{"formula": "In-Zn-O in the amorphous phase (In:Zn at. ratio 1:3)", "case": "O atom (bonded to 2 In and 2 Zn; 3.64 Å from the defect) at an O vacancy (charge 0; the missing O was bonded to 1 In and 3 Zn; nearest metals Zn at 1.7 Å, In at 1.9 Å, Zn at 1.9 Å, Zn at 2.2 Å and Zn at 3.0 Å)", "xc": "r2SCAN meta-GGA", "remark": "such values missed their lab check; a learned potential made the glass; it may ionize in a larger cell", "quadrupole coupling C_Q of ¹⁷O [MHz]": 3.56, "field-gradient asymmetry η": 0.33}
{"formula": "amorphous oxide with a metal composition of In:Ga:Zn = 2:2:1", "case": "In atom (neighbours O at 2.02, 2.09, 2.21, 2.30, 2.32 and 2.34 Å; nearest metal Ga at 3.04 Å; 2.71 Å from the defect) at interstitial H (charge +1; as a hydroxyl; nearest metals In at 2.3 Å, In at 2.6 Å, In at 2.7 Å, In at 2.7 Å and Ga at 3.0 Å)", "xc": "r2SCAN meta-GGA", "remark": "such values missed their lab check, which had only other elements; a learned potential made the glass; includes a lasting rearrangement of the glass", "quadrupole coupling C_Q of ¹¹⁵In [MHz]": -366, "field-gradient asymmetry η": 0.34}